Computed values

amorphous HfO2 with 6.7 OH per nm², reaction O-H* + HfCp2Me2 → O-Hf(C5H5)Me2* + CpH (HfCp2Me2 = bis(cyclopentadienyl)dimethylhafnium) at a full inhibitor layer of acetylacetone (enol) (bound by Hacac + OH* → C5H7O2* + H2O; 3.3 per nm²), 1.19 nm² cell; HSE06-D3(BJ)//r2SCAN+rVV10 (remark: not checked against measurements; from a constrained structure, not a true saddle; one patch of a glass that a learned potential made); ETS relative to the separated reactants: 3.51 eV; ETS − EIS, with the adsorbed state as initial state (IS): 4.21 eV; ETS(inhibited) − ETS(uninhibited), each at its best site: 3.65 eV
second transition state in the aqueous cleavage of the Si-Cl bond of SiCl3-Cl by HF2⁻, 3 further explicit waters, etchant at 1 mol/L, associative path; at this point: Si-Cl breaks; ωB97M-V/SMD//B3LYP-D4; Si(central)–Cl(leaving) Wiberg index: 0.27; IAO charge on the central Si atom: 1.37 e; net atomic charge of the leaving Cl from IAO population analysis: -0.66 e
lanthanum-doped wurtzite AlN (16.7% of cation sites), stress-free, Al40La8N48 SQS supercell, one configuration; PBEsol; static dielectric constant in the c-plane, strain-clamped: 11.90; static dielectric constant along c at fixed strain: 14.01
surface-bound AlH2Br on aluminum-terminated Al3Ta(110); RPBE//rev-vdW-DF2 (remark: the same calculation in rev-vdW-DF2 missed its lab check on binding energies); harmonic Gibbs free energy of adsorption at 10 Pa and 200 °C: -0.33 eV; harmonic Gibbs free energy of adsorption at 10 Pa and 300 °C: -0.06 eV; harmonic Gibbs free energy of adsorption at 10 Pa and 400 °C: 0.21 eV
Al3Zr [Pm-3m], antisite disorder, long-range order parameter 0.74, where 1 is ordered and 0 random; PBEsol; density of states at the Fermi level: 0.44 states/(eV atom); excess energy per atom over the defect-free crystal: 0.119 eV per atom
Co + Zr system (two neutral atoms in free space), lowest state identified, spin-unrestricted SCF; scalar-relativistic Hartree-Fock (remark: unlike r2SCAN's); number of spin-up minus spin-down electrons with the atoms 0.5 Å apart: 3
Mo [Im-3m, No. 229], free-standing 3.94 nm thick (100) film, conduction along [011] at 300 K, 25 atomic planes thick; RPBE on rescaled r2SCAN geometries (remark: not checked against measurements); ballistic conductance divided by width (Gb/W): 40.1 G₀/nm; area-specific ballistic conductance G_bal/A: 0.783 ×10¹⁵ S/m²; ballistic conductance per unit area relative to bulk: 0.670; (σ/τ)/(σ/τ)_bulk at equal constant τ: 0.435
AlNi [Pm-3m, No. 221], platinum diffusion via vacancies, substitutional on the Al site, paired with an Al vacancy, chemical potentials limited by the elemental phases or spontaneous vacancy formation, competing compounds neglected; r2SCAN (remark: this method missed its lab check; an upper bound; diffusion in real samples may be far faster); activation energy of diffusion with equilibrium vacancies, Ni-rich: 2.98 eV; activation energy of diffusion with equilibrium vacancies, Al-rich: 4.04 eV
the gas-phase abstraction Ir(acac)(CO)2 + H → Ir(CH3C(O)CHC(CH2)O)(CO)2 + H2, acac: acetylacetonate; PW6B95-D3(BJ)//ωB97X-D3(BJ) (remark: the same calculation in ωB97M-V missed its lab check on activation energies); H(TS) − H(separated reactants) at 298 K on the doublet (S = 1/2) surface: 19.1 kJ mol⁻¹
GaS monolayer, free-standing, with one top-side S point vacancy and one Ir atom; RPBE on r2SCAN+rVV10 geometries (remark: the same calculation in r2SCAN+rVV10 missed its lab check; the highest hop lies on one face, not in the crossing); relative energy of the permeation transition state (reference: isolated atom): -1.21 eV; transition-state energy for passing through the sheet, relative to an adatom on the pristine sheet: 1.45 eV
clean Si(100)-p(2×2) with buckled dimers, Cl atom (bonded to Si; Cl-Si 2.08 Å; one of 4 alike) of intact adsorbed Si2Cl6, coverage 0.85 × 10¹⁴ cm⁻²; HSE06 ΔSCF on r2SCAN+rVV10 geometries (remark: its lab check passed, but had no case like this; at best metastable, as a reacted form is lower); Cl 2p3/2 core-level binding energy (CLBE, from the surface's pre-adsorption vacuum level, aligned to one measured peak): 204.27 eV
ligand-exchange equilibrium [Si(OH)4] + C6H6O ⇌ [Si(C6H5O)(OH)3] + H2O in water, ligand, in any protonation state: phenolate; r2SCAN-D4/SMD//B3LYP-D4 with 12 explicit outer waters (remark: not checked against measurements, and ωB97M-V/SMD's mean absolute error on binding constants is 1.8 log units); logarithmic equilibrium constant log K at 25 °C: -2.7
gas-phase dissociative ionization e⁻ + NHEt → CH2=NH + CH3⁺ + 2 e⁻, parent molecule: ethylaminyl radical; CCSD(T)//ωB97X-D3(BJ) (remark: not checked against measurements); 0 K thermochemical limit for the reaction: 10.62 eV
He + I system (two neutral atoms in free space), lowest potential curve found, separated-atom asymptote set to zero; scalar-relativistic Hartree-Fock (remark: not checked against measurements); pair potential V(r) at r = 0.8 Å: 64.13 eV; pair potential V(r) at r = 0.9 Å: 41.33 eV; pair potential V(r) at r = 1 Å: 27.42 eV; pair potential V(r) at r = 1.1 Å: 18.79 eV; pair potential V(r) at r = 1.2 Å: 13.24 eV; pair potential V(r) at r = 1.3 Å: 9.532 eV
gas-phase reaction WOCl → WO + Cl; PBE0-D3(BJ) (remark: spin-orbit coupling is treated only roughly; a ground state's spin is unsure); reaction enthalpy at 298 K: 462.5 kJ mol⁻¹; reaction entropy change, ΔSr, at 298 K and 1 bar: 91 J/(mol K)
a-InGaZnO4 cooled at a rate of 3 × 10¹² K/s, Zn atom (neighbours O at 1.90, 1.93 and 2.04 Å; H at 1.71 Å; nearest metal Zn at 2.79 Å; 1.71 Å from the defect) at interstitial H (charge 0; as H on metal; nearest metals Zn at 1.7 Å, Zn at 1.7 Å, Ga at 2.8 Å, In at 3.1 Å and In at 3.2 Å); HSE06 on r2SCAN geometries (remark: a learned potential made the glass; the structure isn't a minimum in HSE06; the isotropic part lacks core polarization; this form is never the stable one in HSE06); isotropic value of the ⁶⁷Zn hyperfine A tensor: 3.1 MHz; principal ⁶⁷Zn hyperfine coupling constant of smallest magnitude: -0.2 MHz; ⁶⁷Zn hyperfine tensor eigenvalue of second-largest magnitude: -8.7 MHz; ⁶⁷Zn hyperfine principal value (largest in magnitude): 18.3 MHz
MoSi2 [I4/mmm, No. 139], neutral silicon vacancy; r2SCAN (remark: not checked against measurements; may not be converged with the cell's size); formation energy relative to bulk Si: 2.41 eV
rearranged form of amorphous Al2O3 with F, after replacing 1.8 O per nm² by 2 F each, reaction O(surface) + F2(g) → 2 F(surface) + 1/2 O2(g), 1.11 nm² cell; r2SCAN+rVV10 (remark: not checked against measurements; a rebuilt layer, which a real surface needn't reach; one patch of a glass that a learned potential made); average reaction energy from zero to this coverage: -4.78 eV
bare C54 TiSi2(001) surface, reaction BuSH → C4H9S* + H* (by C-H scission; BuSH = butanethiol), 1.57 nm² slab cell, gas phase at 10 Pa; transition-state theory on optB88-vdW//r2SCAN+rVV10 (remark: r2SCAN+rVV10 missed its lab check on sticking probabilities; other bonds change too; the slab has a lower form; with estimated vibrations); log10 of the first-order rate constant for reaction of the adsorbed species, in s⁻¹, at 250 °C: 3.6
amorphous In-Zn mixed oxide with a molar In-to-Zn ratio of 1:1, In atom (bonded to 5 O and 1 H; to 6 O without the defect; 2.03 Å from the defect) at an O vacancy holding one H (charge -1; as H on metal; the missing O was bonded to 2 In and 1 Zn; nearest metals In at 1.9 Å, Zn at 2.1 Å, In at 2.2 Å, In at 3.2 Å and Zn at 3.6 Å); HSE06 on r2SCAN geometries (remark: such values missed their lab check, which had only other elements; a learned potential made the glass; the structure isn't a minimum in HSE06; it may ionize in a larger cell; metals trap two of the electrons, and in HSE06 such forms are almost never as stable as charge +1); QCC C_Q for In-115: 167 MHz
W [Im-3m], interstitial F at the coherent twin boundary on (112); PBEsol on r2SCAN geometries (remark: not checked against measurements; may not be converged with the cell's size); segregation energy for the most stable site in the planar fault, with negative values meaning binding: -1.428 eV
Rh2Si2Y [I4/mmm, No. 139], r2SCAN lattice parameters and atomic positions; r2SCAN + Boltzmann transport with a constant mean free path (remark: this method missed its lab check); weak-field ordinary Hall coefficient at 295 K with the magnetic field along the a axis: 4.46 ×10⁻¹⁰ m³/C; normal Hall coefficient at 295 K in a weak magnetic field parallel to c (negative for n-type conduction): 2.53 ×10⁻¹⁰ m³/C; ordinary ⟨RH⟩ (295 K, B → 0, orientation average): 3.82 ×10⁻¹⁰ m³/C
AsGa [F-43m, No. 216], slip by 1/2[1-10] on (111), slip between the closely spaced atomic planes (glide set); r2SCAN; modulus of the Burgers vector for this slip: 4.008 angstrom
hydroxylated α-cristobalite SiO2(101) with 4.9 single silanols per nm², etch step (*O)2(*S)SiF + HCl(g) → (*O)(*S)SiClF + *OH (HCl breaking the Si-O back bond; S in place of one of the site's O neighbours), surface area of 1.63 nm² per cell; transition-state theory on ωB97M-V//r2SCAN+rVV10 with a CCSD(T) cluster correction (remark: r2SCAN+rVV10 missed its lab check on barriers); log10 of the pseudo-first-order rate constant in s⁻¹ per free site, from the gas at 1 Torr and 25 °C: -22.2; log10 of the pseudo-first-order rate constant in s⁻¹ per free site, from the gas at 1 Torr and 250 °C: -11.6; log10 of the pseudo-first-order rate constant in s⁻¹ per free site, from the gas at 1 Torr and 600 °C: -6.0; log10(k/s⁻¹) from the adsorbed state at 25 °C: -16.0; log10(k/s⁻¹) from the adsorbed state at 250 °C: -4.0
Lu5Si3 [P63/mcm], r2SCAN structure; HSE06; Fermi velocity averaged over the Fermi surface: 3.71 ×10⁵ m/s
gas-phase dissociative electron attachment e⁻ + SiMe2(vinyl) → SiMe2⁻ + C2H3; r2SCAN-D4//ωB97X-D3(BJ) (remark: not checked against measurements); 0 K thermochemical limit for the reaction: 2.59 eV
the product complex of the gas-phase ligand exchange TiCpCl3 + AlH3 → TiHCpCl2 + AlH2Cl, singlet; ωB97X-D3(BJ); ΔS with respect to the free reactants at 298 K and 1 bar: -170.9 J/(mol K); r_Ti–Al (extra reactant–reactant bond): 2.92 angstrom; Ti–Al Mayer BO (additional inter-reactant bond): 0.25; r_Ti–H (extra reactant–reactant bond): 1.82 angstrom; Ti–H Mayer BO (additional inter-reactant bond): 0.46; r_Cl–Al (extra reactant–reactant bond): 2.22 angstrom
adlayer of Me-amd on Ni/Si-terminated NiSi(010) (axes b < a < c), 1.73 nm² cell, Me-amd: N,N'-dimethylacetamidinate; RPBE//rev-vdW-DF2 (remark: not checked against measurements; a forced packing, past saturation); Ē_f per adsorbate (θ = 4.0 nm⁻², zero of energy: CH4(g), NH3(g), H2(g)): 5.93 eV
Ru(CH2C(CH)CH2)(CO)3 adsorbed on Ru(10-11); rev-vdW-DF2 (remark: this method missed its lab check); energy of formation from Ru(s), CH4(g), H2O(g) and H2(g): 5.90 eV
AlF on CoAl(110) with mixed Al/Co termination, in-plane cell area 0.91 nm²; optB88-vdW//rev-vdW-DF2 (remark: not checked against measurements; the surface itself rearranges); mean adsorption energy per adsorbate at 15.4 per nm² (negative values mean binding): -1.89 eV
Cu [Fm-3m, No. 225], free-standing 0.48 nm diameter [110] nanowire, 4 atoms/cell, 300 K, I ∥ wire axis; r2SCAN (remark: not checked against measurements); conductance in the ballistic limit: 3.00 G₀; area-specific ballistic conductance G_bal/A: 1.29 ×10¹⁵ S/m²; ballistic conductance per unit area relative to bulk: 1.09; (σ/τ)/(σ/τ)_bulk at equal constant τ: 1.12
SiOCN (amorphous, 11 at% H, model formula Si40O40N18C10H14), reaction Si-C + H2 → Si-H + H-C of one molecule with one Si-C bond, one representative 1.84 Å bond forming angles of 106°, 113° and 114° at C, with 1 O, 2 N and 1 C substituents on the attacked Si and 2 H and 2 Si on the leaving C; r2SCAN+rVV10 (remark: the glass is a bond-switching model); ZPVE contribution to the reactant-complex energy (w.r.t. the infinitely separated molecule and glass): 0.04 eV; ΔE_ZPE for the reaction (starting from the free gas and the empty glass): 0.33 eV